DFT results

formula; space group; case; theory; remark; result
a-In–Ga–Zn–O with cation ratio In:Ga:Zn = 2:1:1; -; "O atom (bonded to 2 In and 1 Ga; 2.81 Å from the defect) at an O vacancy (charge +2; the missing O was bonded to 3 In and 1 Zn; nearest metals In at 2.2 Å, In at 2.2 Å, In at 2.4 Å, Zn at 2.9 Å and In at 3.6 Å)"; DFT (r2SCAN); "such values missed their lab check; a learned potential made the glass; includes a lasting rearrangement of the glass"; "quadrupole coupling C_Q of ¹⁷O 4.24 MHz; field-gradient asymmetry η 0.43"
β-silicon nitride; -; Si–O complex (Si_N–O_N), charge -2, C1 symmetry, local vibrational mode: the only one, in a phonon gap; DFT (r2SCAN); "its lab check passed, but had no case like this; may lie within the host's longitudinal optical band"; harmonic wavenumber 754 cm-1
the gas-phase dissociative electron attachment e⁻ + MoOF → MoO + F⁻; -; -; B2GP-PLYP-D3(BJ)//ωB97X-D3(BJ); not checked against measurements; thermochemical threshold energy at 0 K 2.70 eV
Ir(111), with a quarter layer of O in fcc hollows (2×2); -; "surface Ir atom (bonded to H and 9 Ir; 1.2 Å below the adsorbate-free surface's top heavy atom; one of 3 alike) beside intact adsorbed AlEt3, coverage 0.98 per nm²"; PBEsol ΔSCF on r²SCAN+rVV10 geometries; "its lab check passed, but had no case like this; at best metastable, as a reacted form is lower"; "core-level Ir 4f7/2 binding energy (from the Fermi level, calibrated to one measured line) 60.28 eV; core-level Ir 4f7/2 binding-energy shift (relative to the substrate's own line) -0.53 eV"
thermal ALD Rh on Rh(111), pulse sequence RhCl3 → 1,3-cyclohexadiene; -; doses: 10 Pa for 2 s then 100 Pa for 10 s, with 5 s purges, chd: 1,3-cyclohexadiene; a mean-field microkinetic model on r²SCAN+rVV10//rev-vdW-DF2 (worse than guessing on published processes); "this model missed its lab check; the slab's lower magnetic state isn't used; no growth of Rh, with solid C favoured; that may be false, as this functional puts deposition too far uphill"; "net Rh growth per cycle (300 °C) 0.014 atoms/nm²; net Rh growth per cycle (400 °C) 0.076 atoms/nm²"
gas-phase protolysis Pt(MeCp)(CH3)3 + HCOOH → Pt(HCOO)(MeCp)(CH3)2 + CH4; -; -; ωB97M-V//ωB97X-D3(BJ); -; "Eckart tunneling factor at the highest transition state (100 °C) 1.1; Eckart tunneling factor at the highest transition state (200 °C) 1.1; Eckart tunneling factor at the highest transition state (300 °C) 1; Eckart tunneling factor at the highest transition state (400 °C) 1"
Cu; Fm-3m; kink in the B step (close-packed, with a triangular microfacet) on the (111) surface, unreconstructed, from the vicinal (13 15 7) surface with kinks 8.8 Å apart and terraces 7.3 Å wide, mean over the Cu atoms with 11 neighbours within 3.03 Å; DFT (PBEsol); -; "outward displacement from the bulk site (normal to the vicinal surface) 0.03 Å; mean change in its bond lengths from the bulk -0.3 %; centre of its occupied d states (relative to the Fermi level) -2.82 eV"
the aqueous cleavage of the Si-O bond of Si(CH3)2(OH)-OH (a cluster model of a low-k organosilicate) by F⁻; -; 3 further explicit waters, etchant at 1 mol/L, associative path; r²SCAN-D4/SMD//B3LYP-D4; this method missed its lab check; "Gibbs energy of the reactant complex relative to the separated reactants (25 °C) 15.7 kJ/mol; Gibbs energy of the first transition state relative to the separated reactants (Si-F forms, 25 °C) 76.1 kJ/mol; Gibbs energy of the intermediate relative to the separated reactants (adduct, 25 °C) 60.9 kJ/mol; Gibbs energy of the second transition state relative to the separated reactants (Si-O breaks, 25 °C) 86.4 kJ/mol; Gibbs energy of the product complex relative to the separated reactants (25 °C) 24.5 kJ/mol"
a single Mo adatom on Pt(100); -; -; DFT (PBEsol); "the same calculation in r2SCAN+rVV10 missed its lab check on barriers; the adatom is metastable, as it's lower once it enters or rearranges the surface"; "hopping diffusion barrier in the easiest direction 1.830 eV; barrier for exchange with a surface atom 0.098 eV"
perovskite-phase SrTiO3 with Ba occupying 6 of the Sr sites in 8 formula units; -; one fully relaxed SQS supercell, Cm symmetry, a_pc ≤ b_pc ≤ c_pc; DFT-LDA; "not checked against measurements; omits the quantum motion that keeps real SrTiO3 non-polar; includes local shifts around the defects"; "mean polar displacement of Ti along a 0.055 Å; mean polar displacement of Ti along b 0.067 Å; mean polar displacement of Ti along c 0.067 Å"
decomposition of adsorbed HN(CH3)2 to adsorbed N(CH3)2 and adsorbed H on silicon-terminated tetragonal MoSi2(112) with 14.5 extra silicon atoms preadsorbed per square nanometer; -; lateral cell area: 1.24 nm²; RPBE//rev-vdW-DF2; "not checked against measurements; the surface itself rearranges; the layer rearranges into a higher form than its reference, and a lower one may exist; the layer is metastable"; reaction energy (each species adsorbed separately) -0.89 eV
GeCl(NH2) + Cl⁺ + 2e⁻ channel in the electron ionization of gas-phase GeCl2(NH2); -; -; r²SCAN-D4//ωB97X-D3(BJ); not checked against measurements; thermochemical threshold energy at 0 K 15.17 eV
gas-phase ion-pair formation e⁻ + TiCl4(NMe3) → TiCl4⁻ + NMe3⁺ + e⁻; -; -; B2GP-PLYP-D3(BJ)//ωB97X-D3(BJ); not checked against measurements; thermochemical threshold energy at 0 K 5.86 eV
bare W(110) surface; -; F atom (bonded to 2 W of the surface) of the adsorbed product of the step WF6 → WF5* + F*, adsorbed at a surface density of 0.88 × 10¹⁴ per cm²; r²SCAN ΔSCF on r²SCAN+rVV10 geometries; "its lab check passed, but had no case like this; the product may have lower forms"; core-level F 1s binding energy (from the Fermi level, calibrated to one measured line) 684.33 eV
isolated system of one neutral tellurium atom and one neutral iridium atom; -; lowest-lying state found, unrestricted orbitals; scalar-relativistic r²SCAN; -; "expectation value of S² (1.5 Å apart) 0.76; expectation value of S² (1.6 Å apart) 0.76; expectation value of S² (1.8 Å apart) 0.76; expectation value of S² (2 Å apart) 3.78; expectation value of S² (2.2 Å apart) 3.79"
polar orthorhombic (Pca21) HfO2 with Mg on 6.25% of the cation sites and Ta on 12.5% of the cation sites; -; stress-free, one quasi-random Hf26Ta4Mg2O64 cell; hybrid DFT (HSE06); not checked against measurements; mean optical permittivity 4.45